DFT results

At the HSE level, the Co_C defect in diamond (C) (charge -2, spin 3/2, about Td symmetry, nucleus: C with 4 C at 1.54 Å, 3.56 Å from the atom with the most spin, mean of 6 alike) shows a principal ¹³C hyperfine value (smallest in size) of 0.42 MHz, a principal ¹³C hyperfine value (middle in size) of -0.69 MHz, a principal ¹³C hyperfine value (largest in size) of -0.77 MHz and a core-polarization part of the isotropic ¹³C hyperfine coupling of 0.04 MHz.